Calculated properties

Within HSE06 on r2SCAN geometries, an O atom (bonded to 3 In and 1 Ga; 3.67 Å from the defect) at interstitial H (charge -1; as H on metal; nearest metals In at 1.8 Å, In at 1.9 Å, Ga at 2.8 Å, In at 3.4 Å and Ga at 3.5 Å) in amorphous In-Ga-Zn oxide (In:Ga:Zn = 2:1:1) (remark: such values missed their lab check; a learned potential made the glass; usually not the lowest form at this charge) is found to have a quadrupole coupling C_Q of ¹⁷O of -3.57 MHz.